First-principles data

r2SCAN+rVV10 run on amorphous Ta2O5 with 4.7 OH per nm², reaction O-H* + MoOCl4 → O-MoOCl3* + HCl, 1.27 nm² cell (remark: this method missed its lab check on barriers; a lower path may exist; a proton moves first, over the path's highest saddle; one patch of a glass that a learned potential made; the slab has a lower form) finished: transition-state energy of a proton's move on adsorption (relative to the separated reactants) = -1.27 eV
HSE run on monoclinic HfO2 [P21/c], La on Hf's site next to a vacancy of O, charge +2, spin 1/2, on the O site with 3 Hf at a mean 2.08 Å, about C1 symmetry, nucleus: O with 3 Hf at 2.13 to 2.59 Å and 1 O at 2.39 Å, with the most spin finished: a_iso(¹⁷O) = -50.2 MHz, anisotropic ¹⁷O hyperfine coupling constant b (A∥ = a + 2b) = -110 MHz, ¹⁷O quadrupole coupling constant = -11.3 MHz, η = 0.12, Voronoi spin population of the atom = 0.717 electrons, Ns↑ − Ns↓ in the atom's PAW sphere = 0.011 electrons
r²SCAN run on amorphous In-Ga-Zn oxide (In:Ga:Zn = 1:1:2), O atom (bonded to 2 In, 1 Ga and 1 Zn; 3.43 Å from the defect) at an O vacancy (charge +2; the missing O was bonded to 2 In and 2 Zn; nearest metals Zn at 2.0 Å, In at 2.4 Å, In at 2.4 Å, Zn at 3.0 Å and Ga at 3.4 Å) (remark: such values missed their lab check; a learned potential made the glass; includes a lasting rearrangement of the glass) finished: nuclear quadrupole coupling constant C_Q of ¹⁷O = 2.54 MHz, quadrupole asymmetry parameter η = 0.78
optB88-vdW//rev-vdW-DF2 run on reaction of adsorbed Ti(CH3)Cl3 with adsorbed H to give adsorbed TiCl3 and adsorbed CH4 on Al-terminated γ-TiAl(110) (remark: this method puts whole depositions too far uphill) finished: reaction energy at infinite separation of the adsorbed species = 0.29 eV
r2SCAN on r2SCAN+rVV10 geometries run on bare Ru(0001) slab, N atom (in C4H12N2Ti; bonded to 2 C and Ti, and to Ru of the surface) of the adsorbed product of the step Ti(NMe2)3* → Ti(NMe2)2* + NMe2* (earlier: Ti(NMe2)4 dissociates at its bond to NMe2), adsorbed at an areal density of 0.99/nm² (remark: the product may have lower forms) finished: N Bader charge (ground state) = -1.19 e, final-state partial charge on N from Bader analysis, including the charge of the core hole = -1.18 e, increase in the adsorbate's Bader electron population with the core hole (an overestimate of the charge transfer) = 0.73
detailed balance with unit sticking on optB88-vdW//rev-vdW-DF2 run on AlF3 adsorbed on the Mo (321) facet (remark: the same calculation in rev-vdW-DF2 missed its lab check on binding energies) finished: log10(k_des/s⁻¹) at 200 °C = -11.2, log10(k_des/s⁻¹) at 300 °C = -6.4, log10(k_des/s⁻¹) at 400 °C = -3.1
r2SCAN+rVV10 run on Si(001) 2×1 surface with the first layer replaced by Ge, without co-adsorbates, reaction SiCl2* → SiCl* + Cl* (decomposition of an adsorbed fragment; the group's Cl moves to a surface Ge atom that is bonded to its site) bridging neighbouring atoms of two dimers in one row (Ge and Ge), periodic surface cell, 2.36 nm² (remark: this method missed its lab check on barriers; the reference surface relaxed to a lower form) finished: activation barrier = 0.73 eV, reverse activation energy = 0.67 eV
a collision-limit estimate on CCSD(T)//PBE0-D3(BJ) run on the gas-phase reaction SeEtCl → SeCl + Et (remark: not checked against measurements) finished: log10 of an upper bound on the high-pressure rate constant in s⁻¹ at 200 °C = -10.1, log10 of an upper bound on the high-pressure rate constant in s⁻¹ at 300 °C = -5.1, log10 of an upper bound on the high-pressure rate constant in s⁻¹ at 400 °C = -1.6